DFT results

compound, symmetry, case, method, E_vac − E_VBM [eV], observed
B3 ZnO, -, "(110) surface plane, 8.0 Å thick layer", DFT-PBEsol, 5.99, ZnO (P63mc): ionisation energy 7.92 eV
wurtzite AlN, "P63mc, no. 186", "(10-10) surface plane, 8.1 Å thick layer", DFT-r2SCAN, 5.81, "AlN (P63mc): ionisation energy 9.5 eV (air-exposed epitaxial film, unchanged after sputter and anneal, synchrotron ARUPS)"
β-Ga2O3, C2/m, "(100) surface, 12.1 Å film", PW91, 7.11, -
2H-SnS2, "P-3m1, no. 164", "nanosheet, 2L", DFT-HSE06, 7.32, SnS2 (P-3m1): ionisation energy 6.54 eV